First-principles data

HfO2, O recoil, baddeleyite structure, monoclinic angle β = 99°, a < b < c, 0 K, cell size 192 atoms, knock-on atom 3-coordinated by hafnium, initial kinetic energy 27.1 eV, directed about 3° from [100] and 34° from one of its outward bond vectors, recoil axis offset 1.1 Å from the oxygen atom 2.8 Å ahead, single simulation by r2SCAN molecular dynamics => PKA displacement magnitude Δr(t = 27.69 fs) 3.30 Å, PKA displacement magnitude Δr(t = 42.15 fs) 3.81 Å, PKA displacement magnitude Δr(t = 62.41 fs) 4.11 Å, PKA displacement magnitude Δr(t = 93.14 fs) 4.03 Å, PKA displacement magnitude Δr(t = 138.98 fs) 4.12 Å, PKA displacement magnitude Δr(t = 208.72 fs) 4.65 Å
gaseous SiCl3(OtBu), name: (tert-butoxy)trichlorosilane by binary-encounter-Bethe (BEB) theory on G0W0 levels//ωB97X-D3(BJ) (remark: not checked against measurements) => electron-impact ionisation rate coefficient for Maxwellian electrons at kT = 2 eV 3.3e-16 m³/s, electron-impact ionisation rate coefficient for Maxwellian electrons at kT = 3 eV 3.5e-15 m³/s, electron-impact ionisation rate coefficient for Maxwellian electrons at kT = 5 eV 2.8e-14 m³/s, electron-impact ionisation rate coefficient for Maxwellian electrons at kT = 10 eV 1.6e-13 m³/s
amorphous GeSe2, one NH3 molecule, at one cell's bottleneck, centred 2 Å from the nearest atom of the undisturbed glass, closest contact H to Se 2.40 Å by r2SCAN on r2SCAN+rVV10 geometries (remark: not checked against measurements; a learned potential made the glass; a lower path may be missing; counted from a lower form of the glass; the top is approximate, as no saddle converged) => E_a for diffusion (highest transition state on the easiest route through the glass vs. the most stable site) 0.98 eV
amorphous InGaZnO4 with 6.9 OH per nm², band of the antisymmetric C-H stretch of CH3 bonded to Si (6 modes per cell) at the reacting site after the step O-H* + SiMe3(NMe2) → O-SiMe3* + HNMe2, 1.2 nm² cell by GGA-PBEsol (remark: not checked against measurements; one small patch, and a learned potential made the glass; the product may have lower forms; rough, from few k-points) => absolute IR intensity A per cell (E ∥ surface, both directions summed) 40 km/mol
indium in place of an molybdenum atom in amorphous Mo2C, mean of the per-site values by RPBE on r2SCAN geometries (remark: not checked against measurements; a learned potential made the glass; only 2 sites gave a value; sites were chosen for an easy hop of the host's atom) => ΔE‡ for the hop into a neighboring Mo vacancy 0.33 eV, vacancy-mechanism activation energy referenced to Mo self-diffusion, ΔE_m − E_b with E_b positive for attraction -1.30 eV
the gas-phase dissociative electron attachment e⁻ + HfCl3(hmds) → HfCl3 + hmds⁻, hmds: bis(trimethylsilyl)amido by PBE0-D3(BJ)//ωB97X-D3(BJ) (remark: not checked against measurements) => 0 K thermochemical limit for the reaction 2.50 eV
Ta5N6 [P63/mcm], Ni on Ta's site, the lowest of the inequivalent sites by PBEsol on r2SCAN geometries (remark: not checked against measurements) => defect formation energy of dissolved Ni, chemical potentials fixed by bulk Ni and bulk Ta 2.40 eV
Ta2AlC [P6_3/mmc, hexagonal], Os(i) by r²SCAN => atomic magnetic moment of osmium 0 μB, defect relaxation volume 12.6 Å^3, nearest Os–Al separation 2.34 Å, nearest Os–Ta separation 2.64 Å
reaction Ru(acac)2(CO)2* → Ru(acac)2(CO)* + CO* on Ru(10-15) precovered with 5.9 CO per nm², 1.69 nm² cell, acac: acetylacetonate by optB88-vdW//rev-vdW-DF2 (remark: the same calculation in rev-vdW-DF2 missed its lab check on clean surfaces' barriers; any barrier to entering the layer is left out) => transition-state level on the energy profile, with the gas-phase reactant as zero -2.80 eV
4H-SiC, complex of a substitutional As impurity at the Si site and a substitutional vanadium impurity at the Si site, lowest-energy structure taken separately for each charge by DD-r2SCAN (remark: not checked against measurements) => algebraically smallest eigenvalue of P_ij, the elastic dipole tensor, in the +1 charge state with E_F at the valence-band edge (positive if the crystal expands) 2.9 eV, intermediate principal value of the elastic dipole tensor (positive = expansive) for charge state +1, Fermi level at the VBM 10.1 eV, largest principal elastic dipole component, q = +1, Fermi level referenced to and set at the VBM (positive sign for lattice dilation) 11.8 eV
O on Se's site beside O on Se's site in the same plane in free-standing monolayer 2H-MoSe2 by dielectric-dependent range-separated hybrid r2SCAN (remark: such values missed their lab check) => trap level E_t − E_v (+1/0) -0.02 eV, donor ionization energy (+1/0) 2.45 eV, vacuum-aligned ε(+1/0) -6.00 eV
Ir(111) with one fcc-bound O atom per four top-layer Ir atoms (2×2 periodicity), C atom (bonded to 2 H and 2 C; one of 5 alike) of intact adsorbed (1,5-cyclooctadiene)(ethylcyclopentadienyl)iridium, adsorption density 0.98 nm⁻² by r2SCAN+rVV10 => d(C–H) 1.09 Å, shortest C–C bond length 1.52 Å, largest bond length d(C–C) 1.53 Å, height z (z = 0 at the top heavy atom of the adsorbate-free surface) 5.5 Å